{"compound": "germanium disulphide", "system": "sheet, -0.8% biaxial strain in its plane", "method": "DFT-PBE", "lowest zone-centre optic mode frequency (negative when imaginary) [cm^-1]": 123.2}
{"compound": "trigonal Al4TeSeS2", "space_group": "No. 156", "method": "PBE+D3(BJ)", "lowest zone-centre optic mode frequency (negative when imaginary) [cm^-1]": 24.76}
{"compound": "orthorhombic CdB4Ge", "space_group": "No. 47", "method": "PET-MAD-S 1.6 (machine-learned potential)", "lowest zone-centre optic mode frequency (negative when imaginary) [cm^-1]": -106.3}
{"compound": "rock-salt lead monoselenide", "space_group": "No. 225", "system": "-1% biaxial strain in the (111) plane", "method": "DFT-PBE", "lowest zone-centre optic mode frequency (negative when imaginary) [cm^-1]": 30.04}
{"compound": "tetragonal ordered Ge0.75Si0.25", "space_group": "No. 115", "method": "GFN1-xTB (tight binding)", "lowest zone-centre optic mode frequency (negative when imaginary) [cm^-1]": 69.91}
{"compound": "fluorite-type CoSi2", "space_group": "Fm-3m", "method": "vdW-DF", "lowest zone-centre optic mode frequency (negative when imaginary) [cm^-1]": 301.9}
{"compound": "cubic calcium boride", "space_group": "No. 221", "system": "on the lattice of LaB6", "method": "DFT-PBE", "remark": "doubtful: differences from other cells or methods may come from unequal k-meshes, smearings or other settings", "lowest zone-centre optic mode frequency (negative when imaginary) [cm^-1]": 116.0}
{"compound": "AlCl3", "system": "sheet, +2% biaxial strain in its plane", "method": "DFT-PBEsol", "lowest zone-centre optic mode frequency (negative when imaginary) [cm^-1]": 103.5}